DFT results

formula & symmetry & system & theory & remark & optical dielectric constant ε∞ with the gap opened to match HSE06 & static dielectric constant ε0 with a scissor correction to the HSE06 gap \\
\hline
lithium holmium sulfide LiHoS2 & No. 113 & - & PBEsol, with the gap widened to HSE06's & 4f levels left out & 5.3 & 16.2 \\
cadmium beryllium telluride CdBe3Te4 & No. 115 & carriers: holes & PBEsol, with the gap widened to HSE06's & - & 7.0 & 8.9 \\